Computed values

Yb-doped antipolar orthorhombic Pbca ZrO2 with 18.8% Yb on the cation sites and 4.69% charge-compensating O vacancies on the O sites, stress-free, one quasi-random Zr26Yb6O61 cell | r²SCAN (remark: not checked against measurements; a more distorted form of the stress-free antipolar phase is lower; 4f levels left out) | calculated energy gap (counting any defect levels) 4.14 eV
polar orthorhombic HfO2 (space group 29) with a cation-site Si fraction of 6.25%, clamped to the polar phase's (111) plane at +2% biaxial strain, in its own lowest orientation, one quasi-random Hf30Si2O64 cell | HSE06 on r2SCAN+rVV10 geometries (remark: not checked against measurements; the best-oriented polar phase is strongly distorted) | calculated energy gap (counting any defect levels) 6.03 eV
NaTaO3 in its perovskite form, (001) film at -2% biaxial strain, space group Pnma | LDA (remark: not checked against measurements) | calculated energy gap 2.72 eV
Gd-doped wurtzite Ga0.75Sc0.25N with Gd on 8.33% of cation sites, stress-free, one quasi-random Ga32Sc12Gd4N48 cell, uniform polarization reversal through the layered hexagonal structure | HSE06 on r2SCAN+rVV10 geometries (remark: 4f levels left out) | calculated energy gap (at the transition state) 2.51 eV